Calculated properties

According to r2SCAN+U, Mn3Cr3Nb2O16 (P1) has a mean Bader charge (Mn) of 1.99 e, a mean Bader charge (Cr) of 1.94 e, a mean Bader charge (Nb) of 2.87 e and a mean Bader charge (O) of -1.10 e.

According to DFT (r2SCAN), Ni12GaGe3 (P4/mmm) has a mean Bader charge (Ni) of -0.09 e, a mean Bader charge (Ga) of 0.46 e and a mean Bader charge (Ge) of 0.22 e.

At the DFT (r2SCAN) level, SrCa2Ni9 (R-3m) shows a mean Bader charge (Sr) of 1.27 e, a mean Bader charge (Ca) of 1.27 e and a mean Bader charge (Ni) of -0.42 e.

According to r2SCAN+rVV10, C5H5CuN3O6 (C2/c) has a mean Bader charge (Cu) of 1.21 e, a mean Bader charge (C) of 0.83 e, a mean Bader charge (O) of -0.89 e, a mean Bader charge (N) of -0.57 e and a mean Bader charge (H) of 0.35 e.

According to DFT (r2SCAN), La2AuGa3 (Fmmm) has a mean Bader charge (La) of 1.54 e, a mean Bader charge (Au) of -1.28 e and a mean Bader charge (Ga) of -0.60 e.

According to r2SCAN+U, tetragonal perovskite SrCrO3 has a mean Bader charge (Sr) of 1.63 e, a mean Bader charge (Cr) of 2.07 e and a mean Bader charge (O) of -1.23 e.

According to DFT (r2SCAN), Sc3Ni2Al (Fd-3m) has a mean Bader charge (Sc) of 1.23 e, a mean Bader charge (Ni) of -2.00 e and a mean Bader charge (Al) of 0.99 e.

At the r2SCAN+rVV10 level, RbUOS2 (P2_1/m) shows a mean Bader charge (Rb) of 0.85 e, a mean Bader charge (U) of 2.38 e, a mean Bader charge (O) of -1.05 e and a mean Bader charge (S) of -1.09 e.

At the DFT (r2SCAN) level, Ba2SrCaPd (P4/mmm) shows a mean Bader charge (Ba) of 0.87 e, a mean Bader charge (Sr) of -0.34 e, a mean Bader charge (Ca) of 0.66 e and a mean Bader charge (Pd) of -2.06 e.

At the r2SCAN+rVV10 level, MnGeSe3 (P2_1/m) shows a mean Bader charge (Mn) of 1.15 e, a mean Bader charge (Ge) of 0.79 e and a mean Bader charge (Se) of -0.65 e.

According to DFT (r2SCAN), MnCo4Al3 (Pmmm) has a mean Bader charge (Mn) of 0.47 e, a mean Bader charge (Co) of -1.58 e and a mean Bader charge (Al) of 1.96 e.

At the r2SCAN+rVV10 level, Ca11AlBi9 (Iba2) shows a mean Bader charge (Ca) of 1.38 e, a mean Bader charge (Al) of 1.02 e and a mean Bader charge (Bi) of -1.80 e.

According to DFT (r2SCAN), ZrF4 (P42/m) has a mean Bader charge (Zr) of 2.94 e and a mean Bader charge (F) of -0.73 e.

At the r2SCAN+rVV10 level, PdC10N2H10Cl2 (P-1) shows a mean Bader charge (N) of -1.28 e, a mean Bader charge (H) of 0.10 e, a mean Bader charge (Pd) of 0.75 e, a mean Bader charge (C) of 0.19 e and a mean Bader charge (Cl) of -0.57 e.

According to DFT (r2SCAN), Hf4Fe2Sn5 (P2/m) has a mean Bader charge (Hf) of 1.29 e, a mean Bader charge (Fe) of -1.11 e and a mean Bader charge (Sn) of -0.59 e.

According to DFT (r2SCAN), CuTiS3 (Pnma) has a mean Bader charge (Cu) of 0.60 e, a mean Bader charge (Ti) of 1.82 e and a mean Bader charge (S) of -0.81 e.